Computed values

H-terminated Si(110) (except at the reaction site), reaction SiF4(g) → SiF3* + F* (dissociative adsorption) at two bonded surface atoms (bare Si and bare Si), 1.25 nm² cell by r2SCAN+rVV10 => Si-Si distance at the transition state (a bond that the reaction forms) 2.84 Å, saddle-point distance R(F···Si) of the bond formed in the reaction 2.09 Å, TS bond length of the scissile Si-F bond 1.69 Å
otherwise H-covered Si(001)-2×1, with one As atom in the nearest like top site that isn't bonded to the site, reaction SiHCl3(g) → SiHCl2* + Cl* (dissociative adsorption) at the two atoms of one dimer (bare Si and bare Si), no H on As, 2.36 nm² cell by r2SCAN+rVV10 => d(Si–Si) at the TS (bond formed) 3.08 Å, TS distance between the Cl and Si atoms that become bonded 2.40 Å, d(Si–Cl) at the TS (bond cleaved) 2.17 Å, lower bound on the TS imaginary frequency 100 1/cm
Si0.25Ge0.75(001)-(2×1) with H background coverage around the reaction site, reaction SiH2Cl2(g) → SiH2Cl* + Cl* (dissociative adsorption) at the two atoms of one dimer (bare Si and bare Si), 2.51 nm² cell by r2SCAN+rVV10 (remark: one random arrangement of the alloy) => d(Si–Si) at the TS (bond formed) 3.01 Å, TS distance between the Cl and Si atoms that become bonded 2.40 Å, d(Si–Cl) at the TS (bond cleaved) 2.17 Å, lower bound on the TS imaginary frequency 59 1/cm
otherwise H-covered Si0.5Ge0.5(001)-2×1, reaction Si2H6(g) → SiH3* + SiH3* (dissociative adsorption) at the two atoms of one dimer (bare Si and bare Si), 2.46 nm² cell by r2SCAN+rVV10 (remark: one random arrangement of the alloy) => Si-Si distance at the transition state (a bond that the reaction forms, shorter of two) 2.85 Å, Si-Si distance at the transition state (a bond that the reaction forms, longer of two) 3.34 Å, TS bond length of the Si–Si bond that is cleaved 2.45 Å, lower bound on the TS imaginary frequency 131 1/cm
clean Si(001)-(2×1) surface with one C substituted just below the reaction site, reaction SiH3CH3(g) → SiH2CH3* + H* (dissociative adsorption) at the two atoms of one dimer (bare Si and bare Si), 2.36 nm² cell by r2SCAN+rVV10 => d(Si–Si) at the TS (bond formed) 3.02 Å, TS distance between the H and Si atoms that become bonded 1.60 Å, d(Si–H) at the TS (bond cleaved) 1.70 Å, lower bound on the TS imaginary frequency 162 1/cm
clean silicon (001) 2×1 surface with one antimony atom in the nearest like top-layer site not bonded to the site, reaction SiH4(g) → SiH3* + H* (dissociative adsorption) at the two atoms of one dimer (bare Si and bare Si), 2.36 nm² cell by r2SCAN+rVV10 => d(Si–Si) at the TS (bond formed) 2.82 Å, TS distance between the H and Si atoms that become bonded 1.61 Å, d(Si–H) at the TS (bond cleaved) 1.71 Å, lower bound on the TS imaginary frequency 177 1/cm
Si0.75Ge0.25(001)-(2×1) with H background coverage around the reaction site, reaction SiH2Cl2(g) → SiH2Cl* + Cl* (dissociative adsorption) at the two atoms of one dimer (bare Si and bare Si), 2.41 nm² cell by r2SCAN+rVV10 (remark: one random arrangement of the alloy) => d(Si–Si) at the TS (bond formed) 3.02 Å, TS distance between the Cl and Si atoms that become bonded 2.39 Å, d(Si–Cl) at the TS (bond cleaved) 2.17 Å, lower bound on the TS imaginary frequency 62 1/cm
H-covered silicon (001) surface with 2×1 periodicity, apart from the reaction site, containing one subsurface Sn atom just under the reaction site, reaction Si2H6(g) → SiH3* + SiH3* (dissociative adsorption) at the two atoms of one dimer (bare Si and bare Si), 2.36 nm² cell by r2SCAN+rVV10 => Si-Si distance at the transition state (a bond that the reaction forms, shorter of two) 2.54 Å, Si-Si distance at the transition state (a bond that the reaction forms, longer of two) 2.87 Å, TS bond length of the Si–Si bond that is cleaved 2.43 Å, lower bound on the TS imaginary frequency 216 1/cm
otherwise H-saturated Si(001)(2×1), reaction SiHCl3(g) → SiHCl2* + Cl* (dissociative adsorption; SiHCl2 goes to the Si atom and Cl to the Ga atom) at the two atoms of one dimer (bare Si and bare Ga), 2.36 nm² cell by r2SCAN+rVV10 => d(Si–Si) at the TS (bond formed) 2.63 Å, TS distance between the Cl and Ga atoms that become bonded 2.46 Å, d(Si–Cl) at the TS (bond cleaved) 2.22 Å, lower bound on the TS imaginary frequency 65 1/cm